DFT results

MgPt₂Zn₃ [P6/mmm, #191] by DFT (r2SCAN) → maximum ρλ over the transport axes 18.7 ×10⁻¹⁶ Ω m²
CsTl₂PBr₆ [R3m, #160] by r2SCAN+rVV10 → hull distance 92 meV per atom, atomisation energy per atom 2.67 eV atom⁻¹, density ρ 4.67 g/cm3, ΔEf with SOC -0.843 eV atom⁻¹